{"formula": "Li2SiS3", "sg": "Cmc2_1", "xc": "r2SCAN+rVV10", "hydrostatic piezoelectric strain constant [pC/N]": 1.2, "minimum principal converse piezoelectric coefficient d with the field along the polar axis [pC/N]": -5.0, "highest piezoelectric charge constant in shear [pC/N]": 9.7, "highest piezoelectric coupling k² for thickness-shear vibration [%]": 3.2}